[r2SCAN] a-InGaZnO4, nearest metal to an H on metal at interstitial H (charge -1) (remark: such values missed their lab check; a learned potential made the glass; some sites aren't minima in HSE06; some sites include a lasting rearrangement of the glass; most sites probably have a lower form): mean abs(C_Q) of ⁷¹Ga for 17 sites with Ga as that atom = 19.5 MHz, smallest absolute ⁷¹Ga NQCC (C_Q) across 17 sites where that atom is Ga = 6.5 MHz, ⁷¹Ga nuclear quadrupole coupling constant C_Q (largest absolute value, 17 sites with Ga in that position) = 36.7 MHz, 1σ spread in the absolute ⁷¹Ga quadrupole coupling constant C_Q across 17 sites where the atom is Ga = 9.3 MHz, size of the quadrupole coupling C_Q of ⁷¹Ga (mean over the 8 sites where it's bonded to 3 O and 1 H) = 19.6 MHz, size of the quadrupole coupling C_Q of ⁷¹Ga (mean over the 7 sites where it's bonded to 4 O and 1 H) = 22.4 MHz